Calculations on neutral P on the In site (next to 3 As and 1 P) in Al1 As1 In2 P2 (space group P3m1, #156) (relative to the pure elements, supercell of 24 atoms) with PET-OMat-S (machine-learned potential) yield a formation enthalpy of 1.68 eV.
With PET-MAD-S 1.6 (machine-learned potential), we obtain for a neutral vacant Ge site in Ge1 Si2 (space group P-3m1, #164) (+1% biaxial strain in the (0001) plane (cubic {111}), 24-atom supercell, Si-rich conditions) a formation enthalpy of 3.78 eV.
With LAK, we obtain for a neutral vacant Sn site in A15 niobium-tin (space group Pm-3n, #223) (in the tin-rich limit, using a cell of 32 atoms) (remark: doubtful: it includes the strain energy of another functional's geometry) a formation enthalpy of 3.96 eV.
Calculations on neutral Ti on the W site in Cu1 Ti1 W1 (space group P3m1, #156) (relative to the pure elements, supercell of 27 atoms) with SevenNet-l3i5 (machine-learned potential) yield a formation enthalpy of -0.22 eV.
With MACE-MPA-0 (machine-learned potential), we obtain for a neutral vacant Mn site in Bi1 K1 Mn1 (space group P4/nmm, #129) (relative to the pure elements, supercell of 24 atoms) a formation enthalpy of -0.47 eV.
Calculations on a neutral vacant Cd site in hexagonal cadmium sulfide (in the sulfur-rich limit, using a cell of 36 atoms) with DFT (PBEsol) yield a formation enthalpy of 2.80 eV.
Calculations on neutral Sb on the Al site in Al2 B1 In1 Sb4 (space group Pmm2, #25) (relative to the pure elements, supercell of 32 atoms) with MACE-MPA-0 (machine-learned potential) yield a formation enthalpy of 0.88 eV.
With DFT (PBE), we obtain for a neutral vacant Pt site in alpha-TiPt (in the titanium-rich limit, using a cell of 32 atoms) a formation enthalpy of 1.31 eV.